DFT results

| Compound | Space group | Theory | Remark | Enthalpy of mixing ΔH_mix from the C2/m end members Ba₂LaHfO₆ and Sr₂LaHfO₆ [meV per atom] |
|---|---|---|---|---|
| HfLaSrBaO₆ | Cm, no. 8 | r2SCAN | doubtful: the cell and its end members may not have kept one structure | 4.708 |